Simulation summary

According to TPSS, cubic CaTiO3 in Pm-3m (remark: doubtful: it includes the strain energy of another functional's geometry) has a formation energy of -3.16 eV/atom. When CaTiO3 (Pnma) is measured, the formation enthalpy is -1660.6 kJ/mol (298 K). According to PET-OMat-S (machine-learned potential), trigonal CGeSn₂ in No. 156 has a formation energy of 0.64 eV/atom. At the MS2 level, MnPd2Li in Fm-3m (remark: doubtful: it includes the strain energy of another functional's geometry) shows a formation energy of -0.39 eV/atom. At the PBEsol level, Lu2CoTiO6 in Fm-3m shows a formation energy of -2.52 eV/atom. At the r2SCAN level, monoclinic magnesium tin oxide (Mg₃SnO₄) in No. 8 (remark: doubtful: it includes the strain energy of another functional's geometry) shows a formation energy of -2.47 eV/atom. According to rev-vdW-DF2, 1T-cobalt ditelluride has a formation energy of -0.22 eV/atom. When CoTe2 (Pnnm) is measured, the formation enthalpy is -19.5 kcal/mol (measured at 603-723 K, corrected to 298 K with estimated heat capacity change, emf cell). At the PBE+rVV10L level, orthorhombic ScNbO₄ (scandium niobate) in No. 65 (remark: doubtful: it includes the strain energy of another functional's geometry) shows a formation energy of -3.02 eV/atom. According to PBE, orthorhombic lanthanum rhodium nickel boride (La₂Rh₃Ni₂B₄) in No. 69 has a formation energy of -0.55 eV/atom. At the PBE level, hexagonal ordered Si₀.₅Ge₀.₅ in No. 194 shows a formation energy of 0.35 eV/atom. According to PET-OMat-S+D3(BJ) (machine-learned potential), monoclinic ordered Sb₂Te₀.₇₅Se₂.₂₅ in No. 6 has a formation energy of -0.22 eV/atom. According to LDA, monoclinic Bi₃SbSe₃Te₃ in No. 6 has a formation energy of -0.22 eV/atom. According to r²SCAN+D3(BJ), trigonal ordered In₀.₆₂₅Ga₀.₃₇₅Te in No. 156 has a formation energy of -0.42 eV/atom.